Simulation summary

formula & space group & system & theory & remark & surface energy [J/m2] \\
\hline
Sc2Cu2Sn & P4/mbm & (100) surface, 10.6 Å film & PET-MAD-S 1.6 (machine-learned potential) & - & 1.6 \\
tetragonal LaO2SbY & I4mm & (100) face, 3.9-Å-thick slab & MACE-MPA-0 (machine-learned potential) & - & 0.7 \\
tetragonal Mg-Ti-Au compound MgTiAu4 & P4/mmm & (110) face, 7.2-Å-thick slab & HSE06 & doubtful: it includes the strain energy of another functional's geometry & 1.1 \\
BaAuSbSe3 & P21/m & (010) surface, 4.1 Å film & HSE06 & doubtful: it includes the strain energy of another functional's geometry & 0.2 \\
tetragonal ytterbium copper arsenide (YbCuAs2) & P4/nmm & (100) face, 7.8-Å-thick slab & PBEsol & - & 1.1 \\
orthorhombic Al2BP3 & Imm2 & (100) face, 3.6-Å-thick slab & HSE06 & - & 0.7 \\
orthorhombic calcium bismuth oxide (CaBi2O4) & Fdd2 & (110) face, 8.2-Å-thick slab & PBEsol & - & 0.3 \\
tetragonal Ti-Pd compound TiPd2 & I4/mmm & (001) face, 4.3-Å-thick slab & HISS & doubtful: it includes the strain energy of another functional's geometry & 1.8 \\
tetragonal manganese iron hafnium silicide (MnFeHfSi2) & I-4m2 & (100) face, 7.4-Å-thick slab & LDA & doubtful: it includes the strain energy of another functional's geometry & 2.8 \\
tetragonal Sc-Pt-Cu compound ScPtCu & I4mm & (100) face, 5.0-Å-thick slab & r2SCAN & - & 1.9 \\
trigonal lanthanum gallium silicide (LaGa2Si2) & P-3m1 & (11-20) face, 12.8-Å-thick slab & PBEsol & - & 1.0 \\
orthorhombic Y-Zn-Sn compound YZn2Sn2 & Cmcm & (001) face, 6.5-Å-thick slab & r2SCAN & doubtful: it includes the strain energy of another functional's geometry & 0.9 \\
Mg5Y & P4/mmm & (101) surface, 6.7 Å film & r2SCAN+D3(BJ) & - & 1.1 \\
Zr2GaC & R-3m & (11-20) surface, 4.9 Å film & PBEsol & - & 2.3 \\
tetragonal Y-Co-Al compound Y2CoAl & P4/mmm & (110) face, 9.6-Å-thick slab & PET-OMat-S (machine-learned potential) & - & 1.1 \\
tetragonal titanium tungsten chromium nitride (TiW2CrN2) & P4mm & (110) face, 4.2-Å-thick slab & MACE-MPA-0 (machine-learned potential) & - & 1.9 \\
ScTe2 & Immm & (001) surface, 13.5 Å film & BEEF-vdW & doubtful: it includes the strain energy of another functional's geometry & 1.2 \\
tetragonal Br2GeI2Rb2 & I4/mmm & (100) face, 13.6-Å-thick slab & PBEsol & - & 0.2 \\
MoCo3Al2 & P4/mmm & (110) surface, 7.7 Å film & r2SCAN-L & doubtful: it includes the strain energy of another functional's geometry & 2.5 \\
tetragonal BCCoZr & P4/nmm & (100) face, 10.1-Å-thick slab & vdW-DF3-opt1 & doubtful: it includes the strain energy of another functional's geometry & 3.2 \\
Co5Ga6 & Immm & (001) surface, 6.0 Å film & HSE06 & doubtful: it includes the strain energy of another functional's geometry & 1.7 \\
orthorhombic Bi4SbY5 & Immm & (100) face, 8.8-Å-thick slab & r2SCAN & - & 1.0 \\
rhombohedral copper iridium sulfide (CuIrS2) & R-3m & (11-20) face, 10.7-Å-thick slab & r2SCAN & - & 1.1 \\
MgSc2Ir & P4/mmm & (110) surface, 13.2 Å film & TM & doubtful: it includes the strain energy of another functional's geometry & 1.4 \\